Simulation summary

tetragonal CaCoAs2 (P4/nmm, #129), under 6 GPa pressure by DFT (LDA) => volume 16.6 Å³ per atom
rhombohedral B2AsSb (R3m, #160) by revPBE0 => volume 15.9 Å³ per atom